First-principles data

LiTiPtGa (space group F-43m), on the lattice of LiZrPtGa by HSE12s -> calculated smallest direct gap 1.914 eV, hole mass (harmonic mean over directions) 0.825 m_e, median energy of the optical transitions 2.968 eV
BaHfNb2O8 (space group P-3m1) by DD-r2SCANH -> calculated smallest direct gap 7.297 eV
BeMg3S4 (space group I-42m), on the lattice of BeCd3S4 by HSE06 -> calculated smallest direct gap 4.282 eV, hole mass (harmonic mean over directions) 0.643 m_e
γ-CsPbI3 (space group Pnma), +1.5% biaxial strain in the (001) plane, other dimensions held by GGA-PBEsol -> calculated smallest direct gap 2.411 eV
CuBiO2 (space group P2_1/m) by HSE06+D3(BJ) -> calculated smallest direct gap 2.188 eV, hole mass (harmonic mean over directions) 1.339 m_e
As2Se3 (space group C2/m), at 4.5 GPa by HSE06+D3 -> calculated smallest direct gap 0.979 eV, hole mass (harmonic mean over directions) 0.234 m_e; vs experimental value: As2Se3 (phase not stated) at ambient pressure: smallest direct gap 2.0 eV (single crystal, 300 K, optical absorption)
Al7As4Sb3 (space group R3) by LDA -> calculated smallest direct gap 1.525 eV
Ta3V3N10 (space group Amm2), +1% biaxial strain in the (001) plane by HSE06 -> calculated smallest direct gap 1.460 eV